DFT results

Compound & Space group & Functional & Mean distance from the Y site to its 6 nearest neighbours [Å] \\
\hline
In$_{3}$N$_{6}$Sc$_{2}$Y & Cm, #8 & DFT-PBE & 2.353 \\